Crystal & Space group & Case & Functional & Result & measured \\
\hline
SrAuSi3 & I4mm, #107 & - & r2SCAN & DOS within ~0.2 eV of E_F 0.228 states/eV per atom & - \\
Cd4Se2TeS & Pm, #6 & - & PBE & crystal density 5.254 g cm⁻³; average nearest-neighbor distance 2.653 Å; average nearest-neighbor distance around Te (CN = 4) 2.808 Å; average nearest-neighbor distance around S (CN = 4) 2.612 Å & - \\
W4S7Te & P3m1 & neutral W vacancy (site 3 of 4), 36-atom cell, from the pure elements & PBE+D3(BJ) & defect formation enthalpy ΔH_f 6.30 eV & - \\
CSi3 & Cm, #8 & - & PBEsol & mean atomic volume 14.3 Å^3/atom & - \\
InAlO3 & R3m & - & HSE06@PBE & calculated E_g (direct) 4.120 eV & - \\
orthorhombic tridymite (SiO2) & C2221 & - & PBE & calculated E_gap 5.54 eV & SiO2 (phase not stated): band gap 9.0 eV (indirect) \\
orthorhombic platinum monosilicide & - & (001) surface plane, t_film = 12.0 Å & PBE & specific surface energy 1.43 J m-2 & - \\
ScInN2 & R-3m, #166 & - & LDA & calculated E_gap 1.78 eV & - \\
cooperite (platinum monosulfide) & - & Cl_{S}, -0.75% (001) epitaxial strain, dopant fraction 1/16 & PBEsol & calculated largest energy gap near the Fermi level 0.335 eV; calculated HOMO-LUMO gap 0.000 eV & PtS (tetragonal, B17, P42/mmc): band gap 0.64 eV (polycrystal, thermal gap, p-type) \\
YHfZr2 & P3m1, #156 & Zr_{Y}[0] (site 1 of 3), 48-atom supercell & PBE & average nearest-neighbor outward relaxation at the defect site -0.038 Å; maximum host-atom displacement Δr_max 0.079 Å & - \\
Ta3Nb3CN2 & P3 & - & PET-MAD-S 1.6 (machine-learned potential) & bulk modulus B 227 GPa & - \\
In3AlGaP5 & Cm, #8 & (010) surface plane, t_film = 6.0 Å & PBEsol & electron affinity 4.83 eV & - \\